First-principles data

Ba2AgAs (R-3m), on the lattice of Ba2AgP
functional: r2SCAN+rVV10
calculated smallest valence-to-conduction band gap at the same k-point: 0.810 eV

In2SnCl2Br2 (C2/m)
functional: hybrid DFT (HSE06)
calculated smallest valence-to-conduction band gap at the same k-point: 2.310 eV

Ti4MoV3C4 (R3m)
functional: rev-vdW-DF2
density of electronic states g(E) within roughly 0.4 eV on either side of the Fermi level: 0.852 states/eV per atom

Ta2W2Mo (I4mm), uniaxial [100] strain of +3%
functional: DFT (PBEsol)
volume: 16.5 A^3/atom

Zn3Ga2Se6 (R3), uniaxial [0001] strain of -1%
functional: DFT (r2SCAN)
total (electronic + ionic) dielectric constant: 9.6

ZnHfS3 (R-3c)
functional: PBEsol+U
volume: 20.1 A^3/atom

Na2HfF6 (P-31m)
functional: DFT (r2SCAN)
total (electronic + ionic) dielectric constant: 5.6

Ba2CaRuO6 (I4/m)
functional: DFT (LDA)
remark: not the ground state
calculated bandgap energy: 0.00 eV

NbW2Mo5 (I4/mmm)
functional: DFT (PBEsol)
ΔHf: -0.06 eV/atom

Hg2GeTe4 (I-4), +2.25% shear strain between [001] and [100]
functional: DFT (r2SCAN)
total energy per atom referenced to zero strain: 0.944 meV per atom
shearing stress: 0.403 GPa

In5Cl2Br3 (C2/m)
functional: DFT (PBEsol)
remark: doubtful
directional harmonic mean hole mass ⟨1/mh*⟩⁻¹: 0.232 m₀

CaGeAs2 (I-42d)
functional: DFT (r2SCAN)
conduction-band effective mass: 0.43 m₀

Mg2ZnCdPt2O8 (Imm2), -0.5% uniaxial strain along [010]
functional: DFT (PBEsol)
calculated smallest valence-to-conduction band gap at the same k-point: 0.929 eV

CsCl-type PdIn, uniaxially strained by +2.25% along [111], zero transverse strain
functional: hybrid DFT (HSE06)
density of electronic states g(E) within roughly 0.2 eV on either side of the Fermi level: 0.270 states/eV per atom
average band velocity magnitude at EF: 12.80 10⁵ m/s
total energy per atom referenced to zero strain: 5.885 meV per atom
σ (uniaxial, tension positive): 4.178 GPa

pyrite-type RuTe2
functional: PBEsol+DMFT
largest persistent d-electron local moment in the paramagnet: 0.000 μB
maximum equal-time d-shell moment: 1.334 μB

Zr2MoAu (P4/mmm)
functional: DFT (PBEsol)
remark: doubtful: differences from other cells or methods may come from unequal k-meshes, smearings or other settings; without LO-TO splitting
ω_max(Γ): 228 cm^-1